Task: estimate the a constant relaxation time in r2SCAN with spin-orbit coupling result for FeSi-type ruthenium monosilicide (P213, No. 198) (temperature: 600, doping: 21).
Answer: thermoelectric power for 10²¹ electrons/cm³ at 600 K assuming a constant relaxation time -227 μV/K and thermopower at 600 K for hole doping of 10²¹ cm⁻³ within the constant scattering time approximation 183.6 μV/K